Computed values

Calculations on MgSiN2 (space group R3m) ((0001) biaxial strain, ε = -1.5%) with SevenNet-0 (machine-learned potential) yield an energy relative to the unstrained structure of 5.387 meV per atom and a direction-averaged in-plane stress σ_ip (positive for tension) of -5.227 GPa.
With GFN1-xTB (tight binding), we obtain for α-Ga2O3 ((0001) biaxial strain, ε = +2%) an energy relative to the unstrained structure of 7.469 meV per atom and a direction-averaged in-plane stress σ_ip (positive for tension) of 5.564 GPa.
With PET-OMAD-S (machine-learned potential), we obtain for 39R-SiC (space group R3m) ((0001) biaxial strain, ε = +3%) an energy relative to the unstrained structure of 31.05 meV per atom and a direction-averaged in-plane stress σ_ip (positive for tension) of 15.14 GPa.
Calculations on LiNO3 (space group R-3c) (+0.5% [11-20] uniaxial strain) with DFT (PBEsol) yield an energy relative to the unstrained structure of -0.011 meV per atom and a uniaxial stress (tension positive) of 0.453 GPa.
With DFT (PBEsol), we obtain for MgCdSSe (space group R3m) (+2.4% [0001] uniaxial strain) an energy relative to the unstrained structure of 2.759 meV per atom and a uniaxial stress (tension positive) of 1.563 GPa.
Calculations on SnSi2O6 (space group C2) ((001) biaxial strain, ε = +0.8%) with rigid-ion Morse (force field) yield an energy relative to the unstrained structure of 0.329 meV per atom and a direction-averaged in-plane stress σ_ip (positive for tension) of 0.452 GPa.
With vdW-DF-cx, we obtain for 2H-SnS2 (space group P-3m1) (+1% biaxial strain in the (0001) plane, other dimensions held) an energy relative to the unstrained structure of 2.180 meV per atom and a direction-averaged in-plane stress σ_ip (positive for tension) of 1.464 GPa.
With DFT (PBE), we obtain for GaAs (-3% [111] uniaxial strain) an energy relative to the unstrained structure of 8.392 meV per atom and a uniaxial stress (tension positive) of -3.678 GPa.
With PET-OMAD-S+D3(BJ) (machine-learned potential), we obtain for Ta2O5 (space group Pmm2) ((100) biaxial strain, ε = +3%) an energy relative to the unstrained structure of 32.97 meV per atom and a direction-averaged in-plane stress σ_ip (positive for tension) of 12.97 GPa.
With PET-MAD-S 1.6 (machine-learned potential), we obtain for GaInN2 (space group R-3m) (-3.6% biaxial strain in the (0001) plane, other dimensions held) an energy relative to the unstrained structure of 53.12 meV per atom and a direction-averaged in-plane stress σ_ip (positive for tension) of -23.44 GPa.
Calculations on WMoSi4 (space group P2) (uniaxial strain ∥ [100]: +4.5%, transverse dimensions constant) with PET-OMat-S+D3(BJ) (machine-learned potential) yield an energy relative to the unstrained structure of 31.14 meV per atom and a uniaxial stress (tension positive) of 15.70 GPa.
Calculations on Hf2ZrTiO8 (space group I-4) ((100) biaxial strain, ε = +2.4%) with CHGNet 0.3.0+D3(BJ) (machine-learned potential) yield an energy relative to the unstrained structure of 5.438 meV per atom and a direction-averaged in-plane stress σ_ip (positive for tension) of 4.616 GPa.